DFT results

At the RPBE on rescaled r2SCAN geometries level, brittle cleavage along a (111) sheet of Re solutes occupying Rh lattice sites in Rh [Fm-3m, no. 225] (Γ_Re = 4.0 nm⁻² (1 per 4 primitive 2D cells), cell charge q = 0, cleaved between atomic planes spaced by 2.19 Å) (remark: not checked against measurements; may be of another magnetic state) shows a relaxed cleavage energy (sum over both faces) of 4.00 J m-2.
At the optB88-vdW//rev-vdW-DF2 level, CH3CCHC(CH3)O adsorbed on Al-terminated Ni2Al3(10-11) (remark: the same calculation in rev-vdW-DF2 missed its lab check) shows a ΔE_f (vs. CH4(g), H2O(g), H2(g)) of 2.89 eV.
According to DFT (r2SCAN), an H atom (of a hydroxyl; nearest O at 0.981 and 1.83 Å; its O has Ga at 1.94 Å (which has 5 O), Zn at 2.04 Å (6 O)) at interstitial H (charge -1; as a hydroxyl; nearest metals Ga at 2.4 Å, Zn at 2.6 Å, In at 2.8 Å, Ga at 3.0 Å and Ga at 3.1 Å) in amorphous indium gallium zinc oxide with an atomic ratio of In:Ga:Zn = 2:3:1 (remark: such values missed their lab check, which had only other elements; a learned potential made the glass; metals trap two of the electrons, and in HSE06 such forms are almost never as stable as charge +1; includes a lasting rearrangement of the glass) has an electric quadrupole coupling constant C_Q of the ²H nucleus of 0.240 MHz and an EFG tensor asymmetry of 0.06.
At the DD-r2SCAN level, titanium at the hafnium position (TiHf) in ZrHfO4 [Pc, no. 7] (total magnetization (μB): 2 for q = +2, 1 for q = +1) (remark: the same atoms are lower as another defect; from an extrapolated curve; such values missed their lab check) shows a relaxation energy in charge state +2, from the equilibrium geometry of charge state +1 of 1.27 eV and a S_HR in charge state +2, from the geometry of charge state +1 of 34.
According to DFT (PBEsol), Zn_2 cluster on bare TaN(100) with a distorted cubic structure of the substrate (putative global minimum, unreacted with the surface) (remark: the same calculation in r2SCAN+rVV10 missed its lab check; a soft, vacancy-free slab, unlike the real crystal) has an E_b = [n E_adatom/slab − E_cluster/slab − (n − 1) E_slab]/n of 0.23 eV, a dissociation energy for loss of one atom as an isolated adatom of 0.47 eV, a formation energy per atom with respect to bulk metal of 0.66 eV and an average binding energy per atom of the supported cluster, free-atom reference (positive = bound) of 0.93 eV.
According to transition-state theory with Eckart tunneling on PW6B95-D3(BJ)//ωB97X-D3(BJ), the gas-phase abstraction pathway from RhH(CO)4 + Br to Rh(CO)4 + HBr (remark: not checked against measurements; in ωB97M-V at 300 °C it's limited by collisions, so only an upper bound; overstated, as the saddle lies below the reactants) has a log10 of the bimolecular rate constant in cm³/(molecule·s) at 100 °C (high-pressure limit) of -9.5, a log10 of the bimolecular rate constant in cm³/(molecule·s) at 200 °C (high-pressure limit) of -9.5, a log10 of the bimolecular rate constant in cm³/(molecule·s) at 300 °C (high-pressure limit) of -9.5 and a log10 of the bimolecular rate constant in cm³/(molecule·s) at 400 °C (high-pressure limit) of -9.4.
At the r2SCAN+rVV10 level, the band of the antisymmetric C-H stretch of CH3 bonded to Si (6 modes per cell) at the reacting site after the step N-H* + SiMe3(NMe2) → N-SiMe3* + HNMe2 on β-Si3N4(10-10) with 4.5 NH2 and 4.5 NH per nm² (1.3 nm² cell) (remark: such values missed their lab check in r2SCAN+rVV10; the product may have lower forms) shows an intensity-weighted mean harmonic frequency of 3095 1/cm, a ν_anh (Morse estimate) of 2967 1/cm and a harmonic frequency ω of the deuterated analog (D for H) of 2289 1/cm.
According to hybrid DFT (HSE06), Li on Zn's site next to interstitial F in InGaZnO4 [P2/m] (with its cations ordered, net spin 1 μB at charge -1 and 0 μB at charge -2) (remark: the pair isn't bound at some charges; such values missed their lab check) has a PL band width W(0 K) for hole capture by the -2 state of 0.37 eV.